Cu substituting for Co at the Σ9 (221)[1-10] symmetric tilt grain boundary in fluorite CoSi2, substituting for Co 1.4 Å from the boundary plane, one solute atom per 1.27 nm² / DFT (r2SCAN) (remark: not checked against measurements) / solute binding energy relative to a substitutional site in bulk CoSi$_{2}$, negative if bound: 0.09 eV
Cl-for-Co substitution at the coincidence-site-lattice interface of CoSi$_{2}$(111) (Si-terminated) and TaN(0001) (WC-type, N-terminated), substituting for Co 1.5 Å from the interface plane, one solute atom per 0.86 nm², matched at 7:12 surface cells, rotated by 10.9°, TaN strained by -2.2% and -2.2% / DFT (r2SCAN) (remark: not checked against measurements; an idealized interface, with no sites tried inside the TaN; a lower structure may exist; the clean interface may be only metastable) / solute binding energy relative to a substitutional site in bulk CoSi$_{2}$, negative if bound: -1.06 eV
Sb on an interfacial Si site (coincidence interface, Si-terminated CoSi$_{2}$(111) / Ti(0001)), substituting for Si 0.2 Å from the interface plane, one solute atom per 0.86 nm², matched at 7:12 surface cells, rotated by 10.9°, Ti strained by -2.2% and -2.2% / DFT (r2SCAN) (remark: not checked against measurements; an idealized interface, with no sites tried inside the Ti; the partner has distorted; the host has moments that may be an artifact; the interface was relaxed in a higher electronic state) / solute binding energy relative to a substitutional site in bulk CoSi$_{2}$, negative if bound: -0.55 eV
Si-terminated CoSi$_{2}$(111)/β-Si$_{3}$N$_{4}$(0001) coincidence interface with Ag on the Co site, substituting on the most open Co site, one solute atom per 0.49 nm², matched at 4:1 surface cells, rotated by 0°, Si3N4 strained by -1.2% and -1.2% / DFT (r2SCAN) (remark: not checked against measurements; an idealized interface, with no sites tried inside the Si3N4; depends on the coverage, as the cell is narrow) / solute binding energy relative to a substitutional site in bulk CoSi$_{2}$, negative if bound: -0.95 eV